First-principles data

Calculations on TiSiC2 (P-4m2) with MACE-MPA-0 (machine-learned potential) yield a lowest optical phonon at the zone centre (negative if imaginary) of 119.0 cm⁻¹.